DFT results

compound, space group, system, theory, result
La3OPb, Pm-3m, -, "Eliashberg theory (on r2SCAN's linear response, with PBEsol's spin-orbit correction)", "clean-limit coherence length (r2SCAN, with any SOC correction) 120 nm; electron–phonon coupling constant times mean square phonon energy (r2SCAN, including any spin–orbit correction) 167 meV²; logarithmic moment ω_log of the Eliashberg spectral function at the r2SCAN level, after any spin-orbit correction 10.8 meV"
HfRh2Sc, I4/mmm, spin-orbit: if heavy, "Eliashberg theory (on r2SCAN's linear response, with PBEsol's spin-orbit correction)", "clean-limit coherence length (r2SCAN, with any SOC correction) 508 nm; r2SCAN pairing gap variation over the Fermi surface, with spin-orbit correction if any 98 %; electron–phonon coupling constant times mean square phonon energy (r2SCAN, including any spin–orbit correction) 114 meV²"
S2SnTi, R-3m, -, "Eliashberg theory (on r2SCAN's linear response, with PBEsol's spin-orbit correction)", "clean-limit coherence length (r2SCAN, with any SOC correction) 110 nm; electron–phonon coupling constant times mean square phonon energy (r2SCAN, including any spin–orbit correction) 289 meV²; ω_ln 11.6 meV"
Hf2Si2Zr, Cmmm, spin-orbit: if heavy, "Eliashberg theory (on r2SCAN's linear response, with PBEsol's spin-orbit correction)", "clean-limit coherence length (r2SCAN, with any SOC correction) 1932 nm; electron–phonon coupling constant times mean square phonon energy (r2SCAN, including any spin–orbit correction) 201 meV²"
IrSi2, Fm-3m, -, "Eliashberg theory (on r2SCAN's linear response, with PBEsol's spin-orbit correction)", "clean-limit coherence length (r2SCAN, with any SOC correction) 223 nm; electron–phonon coupling constant times mean square phonon energy (r2SCAN, including any spin–orbit correction) 375 meV²; logarithmic moment ω_log of the Eliashberg spectral function at the r2SCAN level, after any spin-orbit correction 13.6 meV"
S3Sn2, P-3m1, -, "Eliashberg theory (on r2SCAN's linear response, with PBEsol's spin-orbit correction)", "clean-limit coherence length (r2SCAN, with any SOC correction) 551 nm; electron–phonon coupling constant times mean square phonon energy (r2SCAN, including any spin–orbit correction) 113 meV²; ω_ln 7.5 meV"
Sn4SbSe7, P-3m1, spin-orbit: if heavy, "Eliashberg theory (on r2SCAN's linear response, with PBEsol's spin-orbit correction)", "clean-limit coherence length (r2SCAN, with any SOC correction) 14 nm; r2SCAN pairing gap variation over the Fermi surface, with spin-orbit correction if any 50 %; electron–phonon coupling constant times mean square phonon energy (r2SCAN, including any spin–orbit correction) 127 meV²"
D03 Ta3W, Fm-3m, -, "Eliashberg theory (on r2SCAN's linear response, with PBEsol's spin-orbit correction)", "clean-limit coherence length (r2SCAN, with any SOC correction) 185 nm; λ⟨ω²⟩ 158 meV²; logarithmic moment ω_log of the Eliashberg spectral function at the r2SCAN level, after any spin-orbit correction 13.9 meV"
Ba2LiSn6, P-3m1, -, "Eliashberg theory (on r2SCAN's linear response, with PBEsol's spin-orbit correction)", "clean-limit coherence length (r2SCAN, with any SOC correction) 120 nm; electron–phonon coupling constant times mean square phonon energy (r2SCAN, including any spin–orbit correction) 76 meV²; logarithmic moment ω_log of the Eliashberg spectral function at the r2SCAN level, after any spin-orbit correction 7.2 meV"
1T-IrTe2, -, -, "Eliashberg theory (on r2SCAN's linear response, with PBEsol's spin-orbit correction)", "clean-limit coherence length (r2SCAN, with any SOC correction) 89 nm; electron–phonon coupling constant times mean square phonon energy (r2SCAN, including any spin–orbit correction) 135 meV²; logarithmic moment ω_log of the Eliashberg spectral function at the r2SCAN level, after any spin-orbit correction 10.0 meV"
HfTiN2, R-3m, -, "Eliashberg theory (on r2SCAN's linear response, with PBEsol's spin-orbit correction)", "clean-limit coherence length (r2SCAN, with any SOC correction) 50 nm; electron–phonon coupling constant times mean square phonon energy (r2SCAN, including any spin–orbit correction) 1081 meV²; ω_ln 26.6 meV"
CHf6O2, P-31m, -, "Eliashberg theory (on r2SCAN's linear response, with PBEsol's spin-orbit correction)", "clean-limit coherence length (r2SCAN, with any SOC correction) 26 nm; electron–phonon coupling constant times mean square phonon energy (r2SCAN, including any spin–orbit correction) 560 meV²; ω_ln 16.8 meV"
ZrTa2C3, P-3m1, spin-orbit: if heavy, "Eliashberg theory (on r2SCAN's linear response, with PBEsol's spin-orbit correction)", "clean-limit coherence length (r2SCAN, with any SOC correction) 103 nm; r2SCAN pairing gap variation over the Fermi surface, with spin-orbit correction if any 21 %; electron–phonon coupling constant times mean square phonon energy (r2SCAN, including any spin–orbit correction) 1240 meV²"
STa2Te2, P2_1/m, -, "Eliashberg theory (on r2SCAN's linear response, with PBEsol's spin-orbit correction)", "clean-limit coherence length (r2SCAN, with any SOC correction) 89 nm; λ⟨ω²⟩ 154 meV²; logarithmic moment ω_log of the Eliashberg spectral function at the r2SCAN level, after any spin-orbit correction 9.4 meV"
LiSn4Se5, I4/m, -, "Eliashberg theory (on r2SCAN's linear response, with PBEsol's spin-orbit correction)", "clean-limit coherence length (r2SCAN, with any SOC correction) 74 nm; electron–phonon coupling constant times mean square phonon energy (r2SCAN, including any spin–orbit correction) 102 meV²; ω_ln 8.9 meV"
Nb3Te, Pm-3n, -, "Eliashberg theory (on r2SCAN's linear response, with PBEsol's spin-orbit correction)", "clean-limit coherence length (r2SCAN, with any SOC correction) 117 nm; electron–phonon coupling constant times mean square phonon energy (r2SCAN, including any spin–orbit correction) 262 meV²; ω_ln 18.8 meV"
MoTa3, Immm, -, "Eliashberg theory (on r2SCAN's linear response, with PBEsol's spin-orbit correction)", "clean-limit coherence length (r2SCAN, with any SOC correction) 319 nm; electron–phonon coupling constant times mean square phonon energy (r2SCAN, including any spin–orbit correction) 159 meV²; logarithmic moment ω_log of the Eliashberg spectral function at the r2SCAN level, after any spin-orbit correction 14.9 meV"
AgSe2Sn, I4_1/amd, spin-orbit: if heavy, "Eliashberg theory (on r2SCAN's linear response, with PBEsol's spin-orbit correction)", "clean-limit coherence length (r2SCAN, with any SOC correction) 304 nm; r2SCAN pairing gap variation over the Fermi surface, with spin-orbit correction if any 80 %; electron–phonon coupling constant times mean square phonon energy (r2SCAN, including any spin–orbit correction) 84 meV²"
NTa2Zr, P4/nmm, -, "Eliashberg theory (on r2SCAN's linear response, with PBEsol's spin-orbit correction)", "clean-limit coherence length (r2SCAN, with any SOC correction) 210 nm; electron–phonon coupling constant times mean square phonon energy (r2SCAN, including any spin–orbit correction) 305 meV²; logarithmic moment ω_log of the Eliashberg spectral function at the r2SCAN level, after any spin-orbit correction 15.9 meV"
rock-salt InTe, -, -, "Eliashberg theory (on r2SCAN's linear response, with PBEsol's spin-orbit correction)", "clean-limit coherence length (r2SCAN, with any SOC correction) 218 nm; electron–phonon coupling constant times mean square phonon energy (r2SCAN, including any spin–orbit correction) 72 meV²; ω_ln 8.2 meV"
BHf4N3, Pm-3m, -, "Eliashberg theory (on r2SCAN's linear response, with PBEsol's spin-orbit correction)", "clean-limit coherence length (r2SCAN, with any SOC correction) 146 nm; electron–phonon coupling constant times mean square phonon energy (r2SCAN, including any spin–orbit correction) 1041 meV²; logarithmic moment ω_log of the Eliashberg spectral function at the r2SCAN level, after any spin-orbit correction 25.8 meV"
RuAgSn4, I422, spin-orbit: if heavy, "Eliashberg theory (on r2SCAN's linear response, with PBEsol's spin-orbit correction)", "clean-limit coherence length (r2SCAN, with any SOC correction) 1045 nm; λ⟨ω²⟩ 72.2 meV²"
Al4CaTa2, I4/mmm, spin-orbit: if heavy, "Eliashberg theory (on r2SCAN's linear response, with PBEsol's spin-orbit correction)", "clean-limit coherence length (r2SCAN, with any SOC correction) 3524 nm; electron–phonon coupling constant times mean square phonon energy (r2SCAN, including any spin–orbit correction) 205 meV²"
CSbTi2, P6_3/mmc, spin-orbit: if heavy, "Eliashberg theory (on r2SCAN's linear response, with PBEsol's spin-orbit correction)", "clean-limit coherence length (r2SCAN, with any SOC correction) 163 nm; electron–phonon coupling constant times mean square phonon energy (r2SCAN, including any spin–orbit correction) 560 meV²"
Hf2InNb, Cmcm, spin-orbit: if heavy, "Eliashberg theory (on r2SCAN's linear response, with PBEsol's spin-orbit correction)", "clean-limit coherence length (r2SCAN, with any SOC correction) 123 nm; r2SCAN pairing gap variation over the Fermi surface, with spin-orbit correction if any 46 %; electron–phonon coupling constant times mean square phonon energy (r2SCAN, including any spin–orbit correction) 127 meV²"
Heusler MgNi2Sb, -, -, "Eliashberg theory (on r2SCAN's linear response, with PBEsol's spin-orbit correction)", "clean-limit coherence length (r2SCAN, with any SOC correction) 410 nm; electron–phonon coupling constant times mean square phonon energy (r2SCAN, including any spin–orbit correction) 83 meV²; logarithmic moment ω_log of the Eliashberg spectral function at the r2SCAN level, after any spin-orbit correction 9.5 meV"
C3HfNb2, P-3m1, -, "Eliashberg theory (on r2SCAN's linear response, with PBEsol's spin-orbit correction)", "clean-limit coherence length (r2SCAN, with any SOC correction) 78 nm; electron–phonon coupling constant times mean square phonon energy (r2SCAN, including any spin–orbit correction) 1190 meV²; logarithmic moment ω_log of the Eliashberg spectral function at the r2SCAN level, after any spin-orbit correction 28.3 meV"
HfNTa2, P4/nmm, -, "Eliashberg theory (on r2SCAN's linear response, with PBEsol's spin-orbit correction)", "clean-limit coherence length (r2SCAN, with any SOC correction) 167 nm; electron–phonon coupling constant times mean square phonon energy (r2SCAN, including any spin–orbit correction) 272 meV²; ω_ln 14.2 meV"
SnBi, I-4m2, -, "Eliashberg theory (on r2SCAN's linear response, with PBEsol's spin-orbit correction)", "clean-limit coherence length (r2SCAN, with any SOC correction) 84 nm; electron–phonon coupling constant times mean square phonon energy (r2SCAN, including any spin–orbit correction) 66 meV²; logarithmic moment ω_log of the Eliashberg spectral function at the r2SCAN level, after any spin-orbit correction 5.3 meV"
TlPb, R-3m, -, "Eliashberg theory (on r2SCAN's linear response, with PBEsol's spin-orbit correction)", "clean-limit coherence length (r2SCAN, with any SOC correction) 92 nm; λ⟨ω²⟩ 33.6 meV²; logarithmic moment ω_log of the Eliashberg spectral function at the r2SCAN level, after any spin-orbit correction 3.9 meV"
SiW2, I4/mcm, spin-orbit: if heavy, "Eliashberg theory (on r2SCAN's linear response, with PBEsol's spin-orbit correction)", "clean-limit coherence length (r2SCAN, with any SOC correction) 164 nm; r2SCAN pairing gap variation over the Fermi surface, with spin-orbit correction if any 41 %; electron–phonon coupling constant times mean square phonon energy (r2SCAN, including any spin–orbit correction) 274 meV²"
BaSn3, P63/mmc, -, "Eliashberg theory (on r2SCAN's linear response, with PBEsol's spin-orbit correction)", "clean-limit coherence length (r2SCAN, with any SOC correction) 310 nm; electron–phonon coupling constant times mean square phonon energy (r2SCAN, including any spin–orbit correction) 54 meV²; logarithmic moment ω_log of the Eliashberg spectral function at the r2SCAN level, after any spin-orbit correction 7.1 meV"